formula & symmetry & theory & result \\
\hline
α-osmium tetraphosphide & - & DFT (r2SCAN) & net magnetization 0.00 μB/atom \\
Tl3VO4 & Imm2 & DFT (r2SCAN) & formation energy per atom -1.69 eV/atom \\